LiCa2CoH6 [Fm-3m] by r²SCAN => mean electron effective mass 5.10 electron masses
I2 Nb1 Se1 Te1 [C2/m, No. 12] by r2SCAN+rVV10 => mean electron effective mass 0.68 electron masses
Cl6 Rb2 Tc1 [I4/mmm, No. 139] by r2SCAN+rVV10 => mean electron effective mass 2.30 electron masses
C2H6TeSBr4 [P-1, No. 2] by r2SCAN+rVV10 => mean electron effective mass 0.67 electron masses
olivine-type Mn2SnSe4 by r2SCAN+rVV10 => mean electron effective mass 1.00 electron masses
C13H17NO2S [P-1] by r2SCAN+rVV10 => mean electron effective mass 12.00 electron masses
Hg1 I2 O6 [P2_1, No. 4] by r2SCAN+rVV10 => mean electron effective mass 2.00 electron masses
Cl3 Co1 Tl1 [P6_3/mmc, No. 194] by r2SCAN+U => mean electron effective mass 37.00 electron masses
C2HCuN4O2 [P2_12_12_1, No. 19] by r2SCAN+rVV10 => mean electron effective mass 7.30 electron masses
Ca1 Ge2 O6 Sn1 [C2/c, No. 15] by r²SCAN => mean electron effective mass 1.10 electron masses
Cl6 Na3 Sc1 [P2_1/c, No. 14] by r²SCAN => mean electron effective mass 17.00 electron masses
Li2 Np1 S4 Tl2 [C2/m, No. 12] by r²SCAN => mean electron effective mass 4.20 electron masses